YMn4Si2 (100) surface in Cmmm, 9.6 Å film | r2SCAN meta-GGA | specific surface energy: 2.65 J/m²
Sc6As2S (010) surface in C2/m, 5.6 Å film | HSE06 hybrid DFT (remark: doubtful: it includes the strain energy of another functional's geometry) | specific surface energy: 1.44 J/m²
ScTaO4 (001) surface in P2_1, 5.1 Å film | r2SCAN meta-GGA | specific surface energy: 1.92 J/m²
YCoRuGe2 (100) surface in I-4m2, 8.1 Å film | GGA-PBEsol | specific surface energy: 2.05 J/m²
Co3In2O8 (110) surface in C2/m, 14.8 Å film | r2SCAN meta-GGA | specific surface energy: 1.42 J/m²
AuCu3In (100) surface in Imma, 8.2 Å film | HSE06 hybrid DFT (remark: doubtful: it includes the strain energy of another functional's geometry) | specific surface energy: 1.11 J/m²
CrCo2 in Cmcm, (001) surface, 7.8 Å film | PET-OMat-S (machine-learned potential) | specific surface energy: 2.71 J/m²
Y3Au2Ag3 (10-10) surface in P-62m, 6.4 Å film | WC (remark: doubtful: it includes the strain energy of another functional's geometry) | specific surface energy: 1.65 J/m²